First-principles data

wurtzite Al0.75Sc0.25N with Ca on 8.33% of the cation sites and Hf on 8.33% of the cation sites, stress-free, one quasi-random Al28Sc12Hf4Ca4N48 cell, uniform polarization reversal through the layered hexagonal structure
functional: r2SCAN+rVV10
remark: not checked against measurements
switching barrier: 79.9 meV per formula unit
energy of the reversed state relative to the start, with the dopants left in place: 10.2 meV per formula unit
spontaneous polarization (half the charge switched along c): 101.7 μC/cm²